formula	case	method	remark	result
amorphous In-Ga-Zn-O (In:Ga:Zn = 5:1:3)	O atom (neighbours Ga at 1.84 Å (which has 4 O), In at 2.18 Å (6 O), In at 2.20 Å (6 O), Zn at 2.21 Å (4 O)), quenched structure 1, no defects, broadening of 1 eV, energy axis shifted so the ZnO peak matches experiment	r2SCAN with half a core hole	such values missed their lab check; a learned potential made the glass	onset of the O K-edge absorption (where the cross-section reaches 0.25 Mb) 532.35 eV; centroid of the O K-edge absorption (over 528 to 548 eV) 538.60 eV; peak energy of the O K-edge absorption (1st of 2 peaks) 534.7 eV; peak energy of the O K-edge absorption (2nd of 2 peaks) 539.5 eV
amorphous SiO2 with 4.1×10¹⁴ OH/cm²	reaction O-[C3H9Si]* + CoCp2 → O-Co(C5H5)* + [C3H9Si]C5H5 (CoCp2 = bis(cyclopentadienyl)cobalt) at a full inhibitor layer of (dimethylamino)trimethylsilane (bound by SiMe3(NMe2) + H* → SiC3H9* + C2H7N; 2.8 per nm²), 1.45 nm² surface unit cell	optB88-vdW//r2SCAN+rVV10	not checked against measurements; from a constrained structure, not a true saddle; one patch of a glass that a learned potential made; the slab has a lower form	transition-state energy (relative to the separated reactants) 2.78 eV; activation barrier (from the adsorbed state) 3.49 eV
clean Si-Co-Si trilayer-terminated CoSi2(111)	Si atom (bonded to 4 O, and to Co of the surface) of intact adsorbed Si(OEt)4, adsorbate coverage of 0.91 per nm²	r2SCAN ΔSCF on r2SCAN+rVV10 geometries	not checked against measurements	core-level Si 2p3/2 binding-energy shift (relative to Si bonded to 4 O in gaseous Si(OEt)4, after adding the adsorbate-free surface's work function) 0.13 eV; initial-state part of the Si 2p3/2 shift (relative to Si bonded to 4 O in gaseous Si(OEt)4, after adding the adsorbate-free surface's work function) 2.96 eV; final-state (screening) part of the Si 2p3/2 shift (relative to Si bonded to 4 O in gaseous Si(OEt)4, after adding the adsorbate-free surface's work function) -2.83 eV
pair of neutral Be and B atoms in vacuum	projectile: B, target: Be at rest, energy: lab frame, scattering: classical, potential: repulsive part, state: lowest found	scalar-relativistic r2SCAN	not checked against measurements	nuclear stopping cross section (at 220 eV) 96.6 eV Å²; nuclear stopping cross section (at 660 eV) 119 eV Å²; nuclear stopping cross section (at 2199 eV) 125 eV Å²; nuclear stopping cross section (at 6598 eV) 97.8 eV Å²